Simulation summary

1. monoclinic W$_{2}$NdKO$_{8}$ (C2/m), neutral missing O atom (V$_{\mathrm{O}}$) (site 4 of 5), 24-site supercell: HSE (remark: doubtful) theoretical largest eigenvalue gap in the neighborhood of the Fermi level 3.475 eV